compound; system; theory; remark; result
gaseous NbBr4; name: niobium tetrabromide; ωB97M-V//ωB97X-D3(BJ); -; "Nb 4d share of the orbital emptied by vertical ionization 64 %; Br 4p share of the orbital emptied by vertical ionization 31 %; share of the orbital emptied by vertical ionization that lies outside the free atoms' occupied shells 5 %; root-mean-square radius of the orbital emptied by vertical ionization 1.8 Å"
gaseous Nb(NtBu)(OH); name: (tert-butylimido)(hydroxo)niobium; ωB97M-V//ωB97X-D3(BJ); a ground state's spin is unsure; "Nb 4d share of the orbital emptied by vertical ionization 81 %; O 2p share of the orbital emptied by vertical ionization 6 %; N 2p share of the orbital emptied by vertical ionization 5 %; share of the orbital emptied by vertical ionization that lies outside the free atoms' occupied shells 8 %; root-mean-square radius of the orbital emptied by vertical ionization 1.4 Å"